{"formula": "rhombohedral Ni₂AgSi₄", "sg": "No. 166", "xc": "DFT (r2SCAN)", "stiffness coefficient c11 [GPa]": 247, "stiffness coefficient c12 [GPa]": 113, "stiffness coefficient c13 [GPa]": 62.6, "stiffness coefficient c33 [GPa]": 273, "stiffness coefficient c44 [GPa]": 38.3, "stiffness coefficient c14 [GPa]": 0.5}
{"formula": "monoclinic SrMo₂O₂(P₂O₇)₂", "sg": "No. 14", "xc": "r2SCAN+U", "stiffness coefficient c44 [GPa]": 29.7, "stiffness coefficient c55 [GPa]": 44.9, "stiffness coefficient c66 [GPa]": 48.5, "stiffness coefficient c15 [GPa]": -14.1, "stiffness coefficient c25 [GPa]": 0.6, "stiffness coefficient c35 [GPa]": -24.3}
{"formula": "cubic V₄Al₄₁", "sg": "No. 216", "xc": "DFT (r2SCAN)", "stiffness coefficient c11 [GPa]": 138, "stiffness coefficient c12 [GPa]": 75.3, "stiffness coefficient c44 [GPa]": 69.6}
{"formula": "MnTi2Se6", "sg": "C2/m", "xc": "r2SCAN+rVV10", "stiffness coefficient c44 [GPa]": 30.2, "stiffness coefficient c55 [GPa]": 18.5, "stiffness coefficient c66 [GPa]": 20.8, "stiffness coefficient c15 [GPa]": 5.2, "stiffness coefficient c25 [GPa]": 6.6, "stiffness coefficient c35 [GPa]": 22.5}
{"formula": "hexagonal V₄ZnC₂Sb", "sg": "No. 187", "xc": "DFT (r2SCAN)", "stiffness coefficient c11 [GPa]": 275, "stiffness coefficient c12 [GPa]": 106, "stiffness coefficient c13 [GPa]": 92.7, "stiffness coefficient c33 [GPa]": 253, "stiffness coefficient c44 [GPa]": 75.0}
{"formula": "triclinic MgFe₂SbO₆", "sg": "No. 1", "xc": "r2SCAN+U", "stiffness coefficient c11 [GPa]": 286, "stiffness coefficient c12 [GPa]": 144, "stiffness coefficient c13 [GPa]": 115, "stiffness coefficient c22 [GPa]": 283, "stiffness coefficient c23 [GPa]": 105, "stiffness coefficient c33 [GPa]": 271}
{"formula": "rhombohedral ordered Zr₀.₇₅Ti₀.₂₅S₂", "sg": "No. 166", "xc": "r2SCAN+rVV10", "stiffness coefficient c11 [GPa]": 141, "stiffness coefficient c12 [GPa]": 29.0, "stiffness coefficient c13 [GPa]": 10.0, "stiffness coefficient c33 [GPa]": 33.6, "stiffness coefficient c44 [GPa]": 3.9, "stiffness coefficient c14 [GPa]": 1.1}
{"formula": "Ga8BiAs7", "sg": "F-43m", "xc": "DFT (r2SCAN)", "stiffness coefficient c11 [GPa]": 107, "stiffness coefficient c12 [GPa]": 46.3, "stiffness coefficient c44 [GPa]": 54.6}